Within r²SCAN, Ga$_3$IrSc$_3$Si$_2$ [No. 189] is found to have a mean Bader effective charge Q$_B$ of Sc of 1.54 e, a mean Bader effective charge Q$_B$ of Ir of -1.81 e, a mean Bader effective charge Q$_B$ of Ga of 0.06 e and a mean Bader effective charge Q$_B$ of Si of -1.49 e.

Pd$_6$La$_2$Ge$_3$ [No. 189] was studied in r²SCAN, where its mean Bader effective charge Q$_B$ of La equals 1.63 e, its mean Bader effective charge Q$_B$ of Pd equals -0.52 e and its mean Bader effective charge Q$_B$ of Ge equals -0.05 e.

Cr$_2$Na$_3$SbTe$_6$ [No. 12] was studied in r2SCAN+rVV10, where its mean Bader effective charge Q$_B$ of Na equals 0.84 e, its mean Bader effective charge Q$_B$ of Cr equals 1.06 e, its mean Bader effective charge Q$_B$ of Sb equals 0.72 e and its mean Bader effective charge Q$_B$ of Te equals -0.89 e.

Within r2SCAN+rVV10, BaSr3Cl8 [I4/mmm] is found to have a mean Bader effective charge Q$_B$ of Ba of 1.61 e, a mean Bader effective charge Q$_B$ of Sr of 1.66 e and a mean Bader effective charge Q$_B$ of Cl of -0.82 e.

Within r²SCAN, Ga$_3$Ti$_4$ [No. 176] is found to have a mean Bader effective charge Q$_B$ of Ti of 0.80 e and a mean Bader effective charge Q$_B$ of Ga of -1.07 e.

Within r2SCAN+U, CuPbRbF$_6$ [No. 74] is found to have a mean Bader effective charge Q$_B$ of Rb of 0.93 e, a mean Bader effective charge Q$_B$ of Pb of 1.63 e, a mean Bader effective charge Q$_B$ of Cu of 1.76 e and a mean Bader effective charge Q$_B$ of F of -0.72 e.

AgZr2Se4 [Fd-3m] was studied in r2SCAN+rVV10, where its mean Bader effective charge Q$_B$ of Ag equals 0.37 e, its mean Bader effective charge Q$_B$ of Zr equals 1.95 e and its mean Bader effective charge Q$_B$ of Se equals -1.07 e.

NiZr$_3$Ge$_3$ [No. 12] was studied in r²SCAN, where its mean Bader effective charge Q$_B$ of Zr equals 1.41 e, its mean Bader effective charge Q$_B$ of Ni equals -0.71 e and its mean Bader effective charge Q$_B$ of Ge equals -1.17 e.

Within r2SCAN+rVV10, Bi$_2$SrAs$_2$ [No. 166] is found to have a mean Bader effective charge Q$_B$ of Sr of 1.44 e, a mean Bader effective charge Q$_B$ of Bi of 0.31 e and a mean Bader effective charge Q$_B$ of As of -1.03 e.

InNi$_6$Sc$_{13}$ [No. 166] was studied in r²SCAN, where its mean Bader effective charge Q$_B$ of Ni equals -1.94 e and its mean Bader effective charge Q$_B$ of In equals -2.60 e.

SrCu4Ga4 [I4/m] was studied in r²SCAN, where its mean Bader effective charge Q$_B$ of Sr equals 1.44 e, its mean Bader effective charge Q$_B$ of Cu equals -0.39 e and its mean Bader effective charge Q$_B$ of Ga equals 0.02 e.

Within r²SCAN, CuNi$_2$Si$_4$ [No. 166] is found to have a mean Bader effective charge Q$_B$ of Ni of -1.00 e, a mean Bader effective charge Q$_B$ of Cu of -0.04 e and a mean Bader effective charge Q$_B$ of Si of 0.51 e.

Within r2SCAN+U, PdCuBi$_2$O$_6$ [No. 14] is found to have a mean Bader effective charge Q$_B$ of Bi of 1.96 e, a mean Bader effective charge Q$_B$ of Cu of 1.20 e, a mean Bader effective charge Q$_B$ of Pd of 1.44 e and a mean Bader effective charge Q$_B$ of O of -1.10 e.

C$_4$H$_3$KN$_2$O$_2$S [No. 13] was studied in r2SCAN+rVV10, where its mean Bader effective charge Q$_B$ of K equals 0.87 e, its mean Bader effective charge Q$_B$ of C equals 0.83 e, its mean Bader effective charge Q$_B$ of O equals -1.29 e, its mean Bader effective charge Q$_B$ of N equals -1.34 e, its mean Bader effective charge Q$_B$ of H equals 0.38 e and its mean Bader effective charge Q$_B$ of S equals -0.09 e.

Within r²SCAN, CuCo$_4$Hf [No. 216] is found to have a mean Bader effective charge Q$_B$ of Hf of 1.61 e, a mean Bader effective charge Q$_B$ of Co of -0.36 e and a mean Bader effective charge Q$_B$ of Cu of -0.16 e.

Within r2SCAN+rVV10, C$_{17}$H$_{16}$HgO$_2$S$_2$ [No. 4] is found to have a mean Bader effective charge Q$_B$ of Hg of 0.64 e, a mean Bader effective charge Q$_B$ of H of 0.06 e, a mean Bader effective charge Q$_B$ of C of 0.05 e, a mean Bader effective charge Q$_B$ of O of -1.18 e and a mean Bader effective charge Q$_B$ of S of 0.01 e.

Within r²SCAN, CaBa$_3$Ge$_2$O$_6$ [No. 164] is found to have a mean Bader effective charge Q$_B$ of Ba of 1.54 e, a mean Bader effective charge Q$_B$ of Ca of 1.56 e, a mean Bader effective charge Q$_B$ of Ge of 1.15 e and a mean Bader effective charge Q$_B$ of O of -1.41 e.

Zn$_3$Ag$_4$MgCa$_2$ [No. 115] was studied in r²SCAN, where its mean Bader effective charge Q$_B$ of Ca equals 1.43 e, its mean Bader effective charge Q$_B$ of Mg equals 1.45 e, its mean Bader effective charge Q$_B$ of Ag equals -0.91 e and its mean Bader effective charge Q$_B$ of Zn equals -0.22 e.

Within r²SCAN, Ir$_2$Ba$_5$O$_9$ [No. 150] is found to have a mean Bader effective charge Q$_B$ of Ba of 1.55 e, a mean Bader effective charge Q$_B$ of Ir of 1.57 e and a mean Bader effective charge Q$_B$ of O of -1.21 e.

Within r2SCAN+rVV10, C18H14BrN [P1] is found to have a mean Bader effective charge Q$_B$ of C of 0.03 e, a mean Bader effective charge Q$_B$ of H of 0.07 e, a mean Bader effective charge Q$_B$ of N of -1.31 e and a mean Bader effective charge Q$_B$ of Br of -0.10 e.

Ag2PdPt3S8 [P2/m] was studied in r²SCAN, where its mean Bader effective charge Q$_B$ of Ag equals 0.45 e, its mean Bader effective charge Q$_B$ of Pd equals 0.57 e, its mean Bader effective charge Q$_B$ of Pt equals 0.48 e and its mean Bader effective charge Q$_B$ of S equals -0.37 e.

Within r²SCAN, In$_2$Ag$_{15}$La$_2$ [No. 166] is found to have a mean Bader effective charge Q$_B$ of La of 1.61 e, a mean Bader effective charge Q$_B$ of Ag of -0.24 e and a mean Bader effective charge Q$_B$ of In of 0.17 e.

Within r²SCAN, NdB$_6$ [No. 221] is found to have a mean Bader effective charge Q$_B$ of Nd of 1.83 e and a mean Bader effective charge Q$_B$ of B of -0.30 e.

Within r2SCAN+rVV10, Tl2GeTe3 [Pnma] is found to have a mean Bader effective charge Q$_B$ of Tl of 0.45 e, a mean Bader effective charge Q$_B$ of Ge of 0.41 e and a mean Bader effective charge Q$_B$ of Te of -0.43 e.